Calculated properties

Task: estimate the DFT-PBEsol result for MoMn (P4/mmm, #123).
Answer: total magnetic moment per atom 0.00 Bohr magnetons per atom

Task: estimate the TPSS result for SrFe2HfO6 (P4/mmm, #123).
Answer: total magnetic moment per atom 0.22 Bohr magnetons per atom

Task: estimate the DFT-PBEsol result for Be3Mn (Pm-3m, #221).
Answer: total magnetic moment per atom 0.23 Bohr magnetons per atom

Task: estimate the DFT-PBE result for Ni7Zn5B3 (Pmma).
Answer: total magnetic moment per atom 0.00 Bohr magnetons per atom

Task: estimate the DFT-PBEsol result for HfZrV2O8 (C222, #21).
Answer: total magnetic moment per atom 0.17 Bohr magnetons per atom

Q: What does DFT-HSE06 give for WVO4 (P2/m, #10)?
A: The total magnetic moment per atom is 0.00 Bohr magnetons per atom.

Task: estimate the DFT-HSE06 result for α-CoSO4.
Answer: total magnetic moment per atom 0.50 Bohr magnetons per atom

Task: estimate the DFT-PBEsol result for NbZrCrN3 (I4mm, #107).
Answer: total magnetic moment per atom 0.00 Bohr magnetons per atom